Simulation summary

compound & case & functional & remark & result \\
\hline
gaseous Al(vinyl)2 & name: divinylaluminium & ωB97M-V//ωB97X-D3(BJ) & not checked against measurements & vertical ionization energy 7.03 eV; adiabatic ionization energy 6.11 eV; vertical electron affinity 0.78 eV; adiabatic electron affinity 1.21 eV; anion vertical detachment energy 1.50 eV \\
gaseous PH2(OiPr) & name: isopropoxyphosphine & PBE0-D3(BJ)//ωB97X-D3(BJ) & not checked against measurements & vertical ionization energy 9.56 eV; adiabatic ionization energy 8.43 eV \\
gaseous NbF4(NHMe) & name: tetrafluoro(methylamido)niobium & ωB97M-V//ωB97X-D3(BJ) & not checked against measurements & vertical ionization energy 10.38 eV; vertical electron affinity 1.05 eV; adiabatic electron affinity 1.68 eV; anion vertical detachment energy 2.22 eV \\
gaseous MoOCl3 & name: trichlorooxomolybdenum & B2GP-PLYP-D3(BJ)//ωB97X-D3(BJ) & not checked against measurements & vertical ionization energy 8.61 eV; adiabatic ionization energy 8.40 eV; vertical electron affinity 2.34 eV; adiabatic electron affinity 2.90 eV; anion vertical detachment energy 3.23 eV \\
gaseous CoF4 & name: cobalt tetrafluoride & PBE0-D3(BJ)//ωB97X-D3(BJ) & not checked against measurements & vertical ionization energy 14.40 eV; vertical electron affinity 5.01 eV; adiabatic electron affinity 5.42 eV; anion vertical detachment energy 5.87 eV \\
gaseous Co(CO)(NO)(NCMe) & name: (acetonitrile)(carbonyl)(nitrosyl)cobalt & ωB97M-V//ωB97X-D3(BJ) & not checked against measurements; spin-contaminated & vertical ionization energy 6.51 eV; adiabatic ionization energy 6.21 eV \\
gaseous Al(iBu)2 & name: diisobutylaluminium & CCSD(T)//ωB97X-D3(BJ) & not checked against measurements & vertical ionization energy 6.61 eV; vertical electron affinity 0.73 eV; adiabatic electron affinity 1.17 eV; anion vertical detachment energy 1.40 eV \\
gaseous BFCl2 & name: dichlorofluoroborane & B2GP-PLYP-D3(BJ)//ωB97X-D3(BJ) & - & vertical ionization energy 12.08 eV; adiabatic ionization energy 11.71 eV \\
gaseous ZnMe(NHMe) & name: methyl(methylamido)zinc & CCSD(T)//ωB97X-D3(BJ) & not checked against measurements & vertical ionization energy 8.13 eV; adiabatic ionization energy 7.94 eV \\
gaseous BH(OH)2 & name: dihydroxyborane & B2GP-PLYP-D3(BJ)//ωB97X-D3(BJ) & not checked against measurements & vertical ionization energy 12.38 eV; adiabatic ionization energy 11.14 eV \\
gaseous Se(SH)2 & name: bis(sulfanyl)selenium & PBE0-D3(BJ)//ωB97X-D3(BJ) & not checked against measurements & vertical ionization energy 9.32 eV; adiabatic ionization energy 8.49 eV; adiabatic electron affinity 1.23 eV; anion vertical detachment energy 2.49 eV \\
gaseous SiI(NMe2)2 & name: bis(dimethylamido)iodosilicon & ωB97M-V//ωB97X-D3(BJ) & not checked against measurements & vertical ionization energy 6.93 eV; adiabatic ionization energy 5.68 eV; vertical electron affinity 1.02 eV; adiabatic electron affinity 2.12 eV; anion vertical detachment energy 2.89 eV \\
gaseous HfF2(NH3) & name: amminedifluorohafnium & B2GP-PLYP-D3(BJ)//ωB97X-D3(BJ) & not checked against measurements; the spin-orbit correction may lower a closed shell slightly too much & vertical ionization energy 6.34 eV; adiabatic ionization energy 5.96 eV; vertical electron affinity 0.16 eV; adiabatic electron affinity (the anion is in loosely held pieces) 0.13 eV \\
gaseous SrS & name: strontium monosulfide & r2SCAN-D4//ωB97X-D3(BJ) & not checked against measurements & vertical ionization energy 6.67 eV; adiabatic ionization energy 6.43 eV; vertical electron affinity 1.06 eV; adiabatic electron affinity 1.15 eV; anion vertical detachment energy 1.17 eV \\
gaseous GeMe2Cl & name: chlorodimethylgermanium & ωB97M-V//ωB97X-D3(BJ) & not checked against measurements & vertical ionization energy 7.98 eV; adiabatic ionization energy 6.89 eV; vertical electron affinity 1.19 eV; adiabatic electron affinity 2.05 eV; anion vertical detachment energy 2.62 eV \\
gaseous RuH2Cl2 & name: dichlorodihydridoruthenium & CCSD(T)//ωB97X-D3(BJ) & not checked against measurements & vertical ionization energy 10.07 eV; adiabatic ionization energy (the cation is rearranged) 9.11 eV; vertical electron affinity 2.43 eV; adiabatic electron affinity 2.69 eV; anion vertical detachment energy 2.94 eV \\
gaseous Sn(OMe)2 & name: dimethoxotin & r2SCAN-D4//ωB97X-D3(BJ) & not checked against measurements & vertical ionization energy 9.00 eV; adiabatic ionization energy (the cation is rearranged) 8.27 eV; vertical electron affinity 0.44 eV; adiabatic electron affinity 0.77 eV; anion vertical detachment energy 1.14 eV \\
gaseous PH2(NHtBu) & name: (tert-butylamino)phosphine & CCSD(T)//ωB97X-D3(BJ) & not checked against measurements & vertical ionization energy 9.03 eV; adiabatic ionization energy 7.95 eV \\
gaseous SiCl4 & name: silicon tetrachloride & B2GP-PLYP-D3(BJ)//ωB97X-D3(BJ) & - & vertical ionization energy 11.79 eV; adiabatic ionization energy 11.37 eV; adiabatic electron affinity 0.64 eV \\
gaseous AsO2I & name: iododioxoarsenic & B2GP-PLYP-D3(BJ)//ωB97X-D3(BJ) & not checked against measurements & vertical ionization energy 10.90 eV; adiabatic ionization energy 10.94 eV; adiabatic electron affinity 2.98 eV \\
gaseous TiF3Cl & name: chlorotrifluorotitanium & B2GP-PLYP-D3(BJ)//ωB97X-D3(BJ) & - & vertical ionization energy 12.66 eV \\
gaseous MoCpMe(CO) & name: carbonyl(cyclopentadienyl)(methyl)molybdenum & B2GP-PLYP-D3(BJ)//ωB97X-D3(BJ) & not checked against measurements; a ground state's spin is unsure & vertical ionization energy 7.08 eV; adiabatic ionization energy 6.14 eV; vertical electron affinity 1.25 eV; adiabatic electron affinity 1.48 eV \\
gaseous IrCl2(OH) & name: dichloro(hydroxo)iridium & PBE0-D3(BJ)//ωB97X-D3(BJ) & not checked against measurements; a ground state's spin is unsure & vertical ionization energy 9.12 eV; adiabatic ionization energy 9.01 eV; vertical electron affinity 2.07 eV; adiabatic electron affinity 2.84 eV \\
gaseous IrCl4 & name: iridium tetrachloride & CCSD(T)//ωB97X-D3(BJ) & not checked against measurements & vertical ionization energy 10.84 eV; adiabatic ionization energy 9.37 eV; vertical electron affinity 4.49 eV; adiabatic electron affinity 4.65 eV; anion vertical detachment energy 4.73 eV \\